First-principles data

HfAuGa (P-6m2), r2SCAN structure
functional: r²SCAN + Boltzmann transport with a constant relaxation time
remark: this method missed its lab check on Hall coefficients for a constant mean free path; the mean Hall coefficient's sign depends on the scattering that is assumed
ordinary Hall coefficient R_0 at 295 K in a weak field parallel to a (negative for electron-like carriers): 17.7 ×10⁻¹⁰ m³/C
ordinary weak-field Hall coefficient at 295 K with the field along the c axis (negative for electron-like carriers): 42.8 ×10⁻¹⁰ m³/C
direction-averaged ordinary low-field Hall coefficient R_H at 295 K (negative for electrons): 26.1 ×10⁻¹⁰ m³/C

Rh₃Li₂B₂ (Pbam, orthorhombic), r2SCAN-relaxed structure, c < a < b
functional: r²SCAN + Boltzmann transport with a constant relaxation time
remark: this method missed its lab check on Hall coefficients for a constant mean free path; the mean Hall coefficient's sign depends on the scattering that is assumed
ordinary Hall coefficient R_0 at 295 K in a weak field parallel to a (negative for electron-like carriers): 5.81 ×10⁻¹⁰ m³/C
ordinary Hall coefficient R_0 at 295 K in a weak field parallel to b (negative for electron-like carriers): 3.83 ×10⁻¹⁰ m³/C
ordinary weak-field Hall coefficient at 295 K with the field along the c axis (negative for electron-like carriers): -10.2 ×10⁻¹⁰ m³/C
direction-averaged ordinary low-field Hall coefficient R_H at 295 K (negative for electrons): -0.191 ×10⁻¹⁰ m³/C

NiAs-type SnIr, r2SCAN-relaxed structure
functional: HSE06 + Boltzmann transport with a constant mean free path
remark: the same calculation in r2SCAN missed its lab check; a component's sign depends on the scattering that is assumed
ordinary Hall coefficient R_0 at 295 K in a weak field parallel to a (negative for electron-like carriers): -0.722 ×10⁻¹⁰ m³/C
ordinary weak-field Hall coefficient at 295 K with the field along the c axis (negative for electron-like carriers): -0.439 ×10⁻¹⁰ m³/C
direction-averaged ordinary low-field Hall coefficient R_H at 295 K (negative for electrons): -0.628 ×10⁻¹⁰ m³/C

CaAg2 (Imma), r2SCAN structure, axes a < b < c
functional: PBEsol + Boltzmann transport with a constant relaxation time
remark: the same calculation in r2SCAN missed its lab check on Hall coefficients for a constant mean free path
ordinary Hall coefficient R_0 at 295 K in a weak field parallel to a (negative for electron-like carriers): -4.60 ×10⁻¹⁰ m³/C
ordinary Hall coefficient R_0 at 295 K in a weak field parallel to b (negative for electron-like carriers): -1.97 ×10⁻¹⁰ m³/C
ordinary weak-field Hall coefficient at 295 K with the field along the c axis (negative for electron-like carriers): -1.87 ×10⁻¹⁰ m³/C
direction-averaged ordinary low-field Hall coefficient R_H at 295 K (negative for electrons): -2.81 ×10⁻¹⁰ m³/C